DFT results

* monoclinic Pt6Si5 (space group P21/m), [010] axis strained uniaxially by -3%: r²SCAN cell volume per atom 15.2 Å^3/atom